Computed values

La2MgFe2 (Cmmm) by r2SCAN => quadrupole coupling size (Mg) 7.65 MHz, highest NQR line (Mg) 2.29 MHz, field gradient Vzz (Fe) 7.84 ×10²¹ V/m², field gradient's asymmetry (Fe) 0.47
Ca<sub>3</sub>Co<sub>4</sub>Si<sub>4</sub> (No. 217) by r2SCAN => quadrupole coupling size (Co) 10.6 MHz, highest NQR line (Co) 2.28 MHz, field gradient Vzz (Si) -4.40 ×10²¹ V/m², field gradient's asymmetry (Si) 0.00